According to r²SCAN, a regular Hf atom (as a self-trapping site) near the interface of amorphous HfO2 on amorphous SiO2 (1.7 Å into the amorphous HfO2 from interface 1, at a site bonded to 6 O) (remark: one site in one model; the glass itself may hold the carrier; the same calculation in HSE06 missed its lab check) has a transition level above valence band of amorphous HfO2 (0/-1) of 4.28 eV. According to r²SCAN, an O vacancy near the interface of amorphous HfO2 on amorphous Al2O3 (1.7 Å into the amorphous HfO2 from interface 2, at a site bonded to 1 Al + 2 Hf) (remark: one site in one model; a metastable level in HSE06; the glass itself may hold the carrier; includes a wider rearrangement of the stack; the carrier is trapped on other atoms nearby; not converged with the cell's size; the same calculation in HSE06 missed its lab check) has a transition level above valence band of amorphous HfO2 (+1/-1) of 4.09 eV.